DFT results

## Ba₂SmInTe₅ (Cmc2₁), hydrogen interstitial defect
r2SCAN+rVV10, against HSE06's band edges results
remark: 4f levels left out
defect's deepest level, from the nearer band edge: 0.45 eV
defect's donor level, below the conduction-band bottom: 0.45 eV
defect's acceptor level, above the valence-band top: 0.91 eV

## KPbF₃ (R3c)
r²SCAN results
magnetic moment: 0.00 μB/atom